We ran r2SCAN on SrMgPH (space group R-3m) and found that its absolute value of the nuclear quadrupole coupling constant of magnesium is 1.82 MHz, its highest Mg NQR frequency is 0.547 MHz, its main component Vzz of the EFG tensor at P is 0.36 ×10²¹ V/m², its ηQ(P) is 0.00, its main component Vzz of the EFG tensor at H is 0.017 ×10²¹ V/m² and its ηQ(H) is 0.00. When Cu2GeTe2S (space group Imm2) is calculated with r2SCAN, the absolute value of the nuclear quadrupole coupling constant of sulfur is 22.0 MHz and the highest S NQR frequency is 11.4 MHz.